Computed values

We ran r2SCAN ΔSCF on r2SCAN+rVV10 geometries on a C atom (in C4H10Ga; bonded to 3 H and C; 1.4 Å above the adsorbate-free surface's top heavy atom) of the adsorbed product of the step O-H* + GaEt3 → O-GaEt2* + C2H6 on hydroxylated m-HfO2(-111) slab with 2.3 singly coordinated and 2.3 bridge-bonded OH groups per nm² of surface (surface coverage 0.76 nm⁻²) (remark: not checked against measurements; the product may have lower forms) and found that its carbon 1s core-electron binding energy shift (ΔCEBE) relative to the C site bonded to 3 H and one C in gaseous Ga(C2H5)3 is -0.55 eV, its initial-state part of the C 1s shift (relative to C bonded to 3 H and C in gaseous GaEt3) is 0.65 eV and its final-state effect on the C 1s BE shift relative to C bonded to 3 H and C in gaseous GaEt3 is -1.20 eV.
We ran PBEsol ΔSCF on r2SCAN+rVV10 geometries on a C atom (in C6H20AlN3; bonded to 3 H and N; C-N 1.45 Å) of reacted Al(NMe2)3 (turned into C6H20AlN3 (with H2 from the slab, on O)) on α-quartz SiO2(0001) with a geminal silanol density of 9.7 nm⁻² (surface coverage 0.70 nm⁻²) (remark: not checked against measurements; other products may be lower) and found that its C 1s core-level shift vs. C bonded to 3 H and N in gaseous tris(dimethylamido)aluminum is 0.08 eV.